Calculated properties

amorphous GaZnO_x (Ga/Zn = 1/1), Zn atom (bonded to 4 O; 3.12 Å from the defect) at interstitial H (charge -1; as a hydroxyl; nearest metals Ga at 2.4 Å, Zn at 2.5 Å, Zn at 2.5 Å, Ga at 2.8 Å and Ga at 3.0 Å); r²SCAN (remark: not checked against measurements; a learned potential made the glass; metals trap two of the electrons; without the cell's charged background, about 0.2 eV higher per unit of positive charge; with the core hole its sign may differ); initial-state Zn 1s binding energy relative to the average for zinc in the defect-free film: 0.43 eV; initial-state chemical shift of the Zn 1s XPS binding energy from the same atom's defect-free value: 0.11 eV
reaction Al(Me-amd)Cl2* → AlCl2* + Me-amd* on Al/Cu-terminated θ-CuAl2(101), Me-amd: N,N'-dimethylacetamidinate; RPBE//rev-vdW-DF2 (remark: this method puts whole depositions too far uphill); reaction energy relative to isolated adsorbed species, without coadsorbate interactions: 0.29 eV
hydroxylated α-cristobalite SiO2(101) (single silanols, 4.9 OH/nm²), band of the Mo-Cl stretch of Cl bonded to Mo (one mode per cell) at the reacting site after the step O-MoCl3(OH)* + H2O → O-MoCl2(OH)2* + HCl (earlier: MoCl5 binds at O-H and loses Cl as HCl, then H2O replaces the grafted group's Cl with OH, releasing HCl), A_cell = 1.6 nm²; rev-vdW-DF2 (remark: such values missed their lab check in r2SCAN+rVV10; the product may have lower forms); harmonic frequency ω: 397 cm-1
amorphous InGaZnO4 (cooled at 3 K/ps), O atom (bonded to 3 In at 2.08 to 2.13 Å), defect-free, quenched sample 6; r²SCAN (remark: such values missed their lab check; a learned potential made the glass); C_Q (e²qQ/h) of ¹⁷O: 4.53 MHz; asymmetry parameter of the nuclear quadrupole interaction: 0.89
Si(100)-(2×1) with 0.5 ML NH2 and 0.5 ML H (one of each on every dimer, NH2 all on one side of the row), band of the Si-N stretch of NH2 bonded to Hf and Si (one mode per cell) at the reacting site after the step N-H* + Hf(NEtMe)4 → N-Hf(NEtMe)3* + HNEtMe, A_cell = 1.2 nm²; GGA-PBEsol (remark: the product may have lower forms); ⟨d⟩ of the stretching bonds: 1.806 Å
the transition state of the gas-phase protolysis TaBr3Cl2 + HCl → TaBr2Cl3 + HBr, singlet path; ωB97X-D3(BJ); imaginary frequency magnitude: 543 cm-1; q_Hirshfeld (first reactant fragment): 0.00 e
TaN(100) (cubic, clean, distorted), surface Ta atom (bonded to 5 N, and to S of the adsorbate; 0.6 Å below the adsorbate-free surface's top heavy atom) beside intact adsorbed MeSH, areal coverage of 0.65 per square nanometer; RPBE ΔSCF on r2SCAN+rVV10 geometries (remark: its lab check passed, but had no case like this; the thin slab distorts; the surface is metastable, as it has a lower form; the slab is probably too thin, so it may be 0.4 eV off; its calibration, in a metal, may not carry over); E_B(Ta 4f7/2) (E_F = 0, calibrated to one experimental line): 23.75 eV
amorphous InZnO_x (In/Zn = 5/1), O atom (bonded to 4 In at 2.07 to 2.37 Å), quenched structure 4, no defects; r²SCAN (remark: such values missed their lab check; a learned potential made the glass); C_Q (e²qQ/h) of ¹⁷O: 2.21 MHz; asymmetry parameter of the nuclear quadrupole interaction: 0.58
hafnium carbide (HfC) (space group No. 225), silver diffusion via vacancies, at a Hf lattice site with a paired Hf vacancy, rich limits bounded by the pure elements or by spontaneously forming vacancies, no competing compounds included; optB86b-vdW on r2SCAN geometries (remark: the same calculation in r2SCAN missed its lab check; an upper bound; a lower path may be missing; diffusion in real samples may be far faster); diffusion activation energy at the equilibrium vacancy concentration under Hf-rich conditions: 11.71 eV; diffusion activation energy at the equilibrium vacancy concentration under C-rich conditions: 10.29 eV
a-Ga2O3, O atom (bonded to 3 Ga; 2.98 Å from the defect) at interstitial H (charge -1; as H on metal; nearest metals Ga at 1.6 Å, Ga at 2.5 Å, Ga at 3.0 Å, Ga at 3.2 Å and Ga at 3.3 Å); LAK on r2SCAN geometries (remark: such values missed their lab check; a learned potential made the glass; usually not the lowest form at this charge; includes a lasting rearrangement of the glass); C_Q (e²qQ/h) of ¹⁷O: 5.05 MHz
reaction Rh(C2H4)2(acac)* → Rh(C2H4)(acac)* + C2H4* on Rh(100), acac: acetylacetonate; rev-vdW-DF2 (remark: this method missed its lab check; DFT didn't follow the whole path); reaction barrier measured from the adsorbed reactant: 0.12 eV; transition-state energy referenced to the vapor-phase reactant: -2.92 eV
amorphous In-Ga-Zn oxide (In:Ga:Zn = 3:1:2), H atom (neighbours In at 1.89 Å (which has 4 O), In at 1.91 Å (5 O); nearest O at 2.33 and 2.35 Å) at an O vacancy with one H 3.6 Å away (charge 0; as H on metal; the missing O was bonded to 3 In and 1 Ga; the metals nearest to the vacant site are Zn at 1.7 Å, Ga at 1.8 Å, In at 2.5 Å, Zn at 2.9 Å and Zn at 3.5 Å); r²SCAN (remark: not checked against measurements; a learned potential made the glass; this form is never the stable one in HSE06); one-third of the trace of the ¹H hyperfine tensor: 30.7 MHz; smallest-magnitude eigenvalue of the ¹H hyperfine matrix: 30.1 MHz; ¹H A-tensor principal value (middle by absolute value): 30.2 MHz; ¹H A-tensor principal value (largest by absolute value): 31.9 MHz
the aqueous oxidation of the Si-H bond of SiF3-H by ClO⁻, 3 further explicit waters, etchant at 1 mol/L, an alternative to the lowest path found, multistep oxidation; LC-ωPBE-D3(BJ)/SMD//B3LYP-D4 (remark: this method missed its lab check; rough, as a constrained structure stands in for a saddle; only the oxidant's O transfer was searched, and its Cl transfer may be much faster); ΔG‡(25 °C, largest rise from reactants or any earlier minimum): 92.6 kJ/mol
titanium carbide (TiC) (space group No. 225), Sb impurity, rich limits from the elemental reference phases or the onset of spontaneous vacancy formation, neglecting secondary compound phases; r²SCAN (remark: this method missed its lab check; this route is in doubt); equilibrium activation energy Q for diffusion via Ti vacancies in the Ti-rich limit, measured from its lowest-energy site: 8.78 eV; equilibrium activation energy Q for diffusion via Ti vacancies in the C-rich limit, measured from its lowest-energy site: 7.98 eV
transition state for C diffusion into Mo(100), θ_C = 1.3 atoms/nm², between the lowest surface minimum and the lowest subsurface minimum at depth ≤ 2.15 Å; rev-vdW-DF2; height h of C above the top atoms of the bare surface: -2.08 Å; shortest d(C–Mo): 1.98 Å; net charge on carbon (Bader partitioning): -1.16 e
cassiterite (SnO2), oxygen-site nitrogen, net magnetization 0 μB (q = +5), 1 μB (q = +4); HSE06 + one-dimensional multiphonon theory (remark: it has rearranged away from the named sites; the same atoms are lower as another defect; an unsure charge correction; from an extrapolated curve; other routes probably dominate; such values missed their lab check badly, and real capture can be far faster); electron capture cross-section σ_n at room temperature via direct multiphonon emission, defect charge q = +5 before capture: 2.9e-17 cm²; electron capture cross-section σ_n at 150 K via direct multiphonon emission, defect charge q = +5 before capture: 1.4e-17 cm²; electron capture cross-section σ_n at 450 K via direct multiphonon emission, defect charge q = +5 before capture: 5.2e-17 cm²; nonradiative electron capture coefficient at room temperature, direct multiphonon emission, for a center initially in charge state +5: 7.1e-10 cm³/s; local Arrhenius activation energy of the electron-capture cross-section σ_n at about 300 K, trap charge +5 before capture: 0.04 eV
scission of surface-bound SiHN(CH3)2 into surface-bound N(CH3)2 and SiH on the Co/Si termination of CoSi2(110); r2SCAN+rVV10//rev-vdW-DF2 (remark: the same calculation in rev-vdW-DF2 missed its lab check); reaction barrier measured from the adsorbed reactant: 0.56 eV
reaction H2O* → OH* + H* on Ru(0001) precovered with 2.9 TMM per nm², 1.02 nm² cell, tmm: trimethylenemethane; harmonic transition-state theory on r2SCAN+rVV10//rev-vdW-DF2 (remark: the same calculation in rev-vdW-DF2 missed its lab check on clean surfaces' barriers); log₁₀ of the forward rate constant k_f (s⁻¹) at 200 °C: 6.6; log₁₀ of the forward rate constant k_f (s⁻¹) at 300 °C: 7.1; log₁₀ of the forward rate constant k_f (s⁻¹) at 400 °C: 7.5; log10 of the reverse reaction rate per site in s⁻¹ at unit coverages and 300 °C: 3.1; decadic logarithm of the reactive sticking coefficient at 300 °C in the absence of blocking by the layer: -4.4
zircon-type ZrSiO4, oxygen-site nitrogen, net magnetization 1 μB (q = 0), 0 μB (q = -1); HISS + one-dimensional multiphonon theory with HSE06 coupling (remark: other routes probably dominate; such values missed their lab check badly, and real capture can be far faster); direct NMP hole capture cross section, 300 K, charge state -1: 5.5e-19 cm²
reaction Ni(EtCp)2(g) + 7/4 HCHO(g) → Ni(s) + 9/4 cyclo[C(CHCH3)CHCHCHCH](g) + 7/4 H2O(g); optB88-vdW//rev-vdW-DF2 (remark: this method missed its lab check, putting depositions too far uphill); ΔE_elec of reaction: -0.53 eV; reaction free energy at 200 °C with each gas at 1 bar: -1.45 eV; reaction free energy at 300 °C with each gas at 1 bar: -1.64 eV; reaction free energy at 400 °C with each gas at 1 bar: -1.82 eV
AlCl2* + CuI* → AlCl2I* + Cu* reaction on η2-phase CuAl(001) (Al/Cu-terminated, b < c < a); r2SCAN+rVV10//rev-vdW-DF2 (remark: the same calculation in rev-vdW-DF2 missed its lab check; the saddle is only one stage's, and another may be higher; DFT didn't follow the whole path); E_act vs. separately adsorbed reactants: 0.50 eV
amorphous InZnO_x (In/Zn = 1/3), In atom (with a share of the trapped electrons; neighbours O at 2.16, 2.19 and 2.40 Å; H at 2.00 Å; nearest metal In at 2.84 Å; 1.63 Å from the defect) at an O vacancy holding one H (charge -1; as H on metal; the missing O was bonded to 3 In and 1 Zn; nearest metals In at 1.6 Å, In at 2.0 Å, Zn at 2.3 Å, In at 2.7 Å and In at 3.6 Å); HSE06 ΔSCF on r2SCAN geometries (remark: not checked against measurements; a learned potential made the glass; it may ionize in a larger cell; metals trap two of the electrons, and in HSE06 such forms are almost never as stable as charge +1; without the cell's charged background, about 0.2 eV higher per unit of positive charge); indium 3d core-level binding energy minus its mean value in the film without defects: -0.59 eV
Ru self-diffusion along the coincidence interface of Ru(0001) with Al-terminated α-Al2O3(0001), 3:1 heterointerface supercell, azimuthal angle 30°, misfit strain of -1.6% and -1.6% accommodated in Al2O3; r²SCAN (remark: this method missed its lab check; an idealized interface; not relaxed in its magnetic state; the cell's two interfaces act on each other across the thin layer); ruthenium vacancy formation energy: 1.27 eV
reconstructed C54 TiSi2(001) slab with 7.7 S per nm² adsorbed, A = 1.57 nm² per surface cell; r2SCAN+rVV10 (remark: a rebuilt layer, which a real surface needn't reach); mean QTAIM (Bader) atomic charge in the starting surface, surface Si subsequently bonded to 1 added S: -0.63 e; Q_Bader (mean, after modification) of surface Si bonded to 1 added S: 0.11 e; mean length of the intact back bonds to Si, Ti before the modification (surface Si bonded to 1 S of the added atoms): 2.568 Å; mean length of the intact back bonds to Si, Ti after the modification (surface Si bonded to 1 S of the added atoms): 2.619 Å